PBEsol gives tetragonal barium neodymium manganese oxide BaNdMn2O6 (space group P4/mmm) a R at 589 nm of 19.53 %, a refractive index at 589 nm of 1.980, a k at 589 nm of 0.981, a refractive index at 193 nm of 2.160 and a k at 193 nm of 0.830.